DFT results

According to r2SCAN, Ge at the Σ13 (431)[1̄11] symmetric tilt grain boundary in bcc Mo (substitutional at a Mo site 1.7 Å from the GB plane, one solute per 1.01 nm²) (remark: this method missed its lab check) has a segregation energy relative to a substitutional site in bulk Mo (negative = favorable segregation) of -0.44 eV.